According to hybrid DFT (HSE06), CaLa2O7W (space group P21/c, No. 14) has a theoretical direct band gap of 4.53 eV. At the DFT (r2SCAN) level, the (10-14) surface of YZnSn (space group P63/mmc) shows an E_ad (intact CH4, r2SCAN) of -0.27 eV. At the DFT (r2SCAN) level, Be2MnPt (space group Fm-3m, No. 225) shows a formation energy from the elements of -0.6 eV/atom. At the DFT (r2SCAN) level, ZrAuGa2 (space group P4/mmm) shows a shear modulus μ of 53 GPa and a Young's modulus of elasticity of 140 GPa. According to hybrid DFT (HSE06), monoclinic Ga2S3 (space group Cc, No. 9) has a formation energy from the elements of -0.8 eV/atom. Experiment gives it a formation enthalpy of -122.8 kcal/mol (298 K). At the r²SCAN+rVV10 level, MgZr(PO4)2·4H2O (space group P-1, No. 2) shows a magnetization M of 0.0 Bohr magnetons per atom. According to DFT (r2SCAN), the (11-20) surface plane of β-N4Si3 has a γ_surf of 2.2 J/m². When N4Si3 (phase not stated) is measured, the mean surface energy is 1.8 J/m² (clean powder surface). At the r²SCAN+rVV10 level, the (101) surface plane of As2InTe (space group P4/mmm, No. 123) (remark: perhaps lowered by a distortion) shows a γ_surf of 0.2 J/m².